DFT results

## Ni1 Sc3 Zn2 [C2/m, No. 12], palladium substitutional on nickel (Pd_Ni), 1 in 4
PET-OMat-S (machine-learned potential) results
substitution energy E_sub: -0.83 eV

## Mg2Pt6B [Fm-3m], Ag substituting for Mg, 1 in 8
DFT-HSE06 results
substitution energy E_sub: 2.84 eV

## chalcopyrite CdSiAs2 [I-42d], N substituting for As, 1 in 16
DFT-PBEsol results
substitution energy E_sub: 0.01 eV

## Ag1 Cu1 Hf2 [P4mm, No. 99], zinc substitutional on silver (Zn_Ag), 1 in 8
r2SCAN+rVV10 results
substitution energy E_sub: -0.06 eV